amorphous InGaZnO4 (a-InGaZnO4), O atom (bonded to 1 In and 2 Ga; 3.83 Å from the defect) at interstitial H (charge +1; as a hydroxyl; nearest metals Zn at 2.3 Å, Ga at 2.4 Å, Zn at 2.8 Å, In at 3.0 Å and Ga at 3.1 Å) by r2SCAN (remark: such values missed their lab check; a learned potential made the glass; the structure isn't a minimum in HSE06; includes a lasting rearrangement of the glass) => NQCC C_Q for ¹⁷O 5.29 MHz, EFG tensor asymmetry 0.56